DFT results

| Formula | Symmetry | Case | Method | Surface energy of the lowest termination of (10−1) [J/m²] | Work function of the lowest termination of (10−1) [eV] |
|---|---|---|---|---|---|
| BaCa₄Pt₂In | C2/m, monoclinic | face: (1 0 -1) | r2SCAN | 0.44 | 2.02 |